DFT results

| Compound | System | Method | Remark | Result |
|---|---|---|---|---|
| fluorinated m-HfO2(-111) slab with F coverage of 18.3 nm⁻² | one impact of a neutral 50 eV Ne atom, incident along the normal, aimed at a point 0.1 Å from the highest Hf atom, on a line that passes 0.54 Å from F 1.8 Å above the top and 0.10 Å from Hf at the top, slab at 0 K, depths below the host's highest atom, negative above it | r2SCAN molecular dynamics | one trajectory, not a mean | kinetic energy of the projectile at t = 26 fs 12.53 eV; kinetic energy of the projectile at t = 46.9 fs 10.10 eV; kinetic energy of the projectile at t = 66.9 fs 10.00 eV; kinetic energy of the projectile at t = 80.2 fs 10.01 eV; kinetic energy of the projectile at t = 100 fs 10.15 eV |
| initially bare Si(100), with buckled dimers (p(2×2)), after adding 13.5 F per nm² | one impact of a neutral 75 eV Ar atom, incident along the normal, aimed at a point 0.1 Å from the middle of the widest gap between the top atoms, on a line that passes 1.44 Å from F 0.5 Å below the top and 0.89 Å from Si 3.5 Å below the top, slab at 0 K, depths below the host's highest atom, negative above it | r2SCAN molecular dynamics | one trajectory, not a mean | kinetic energy of the projectile at t = 511.3 fs 0.10 eV |